DFT results

Crystal  Space group  Case  Theory  Remark  Result
SrCu2B2O6  I4/mcm  +3% biaxial strain in the (100) plane  PBE  not the ground state; doubtful  net moment 0.00 μB per atom
WMoS4  C2/m  at 3 GPa  r²SCAN+rVV10  -  hole mass (harmonic mean over directions) 0.566 m_e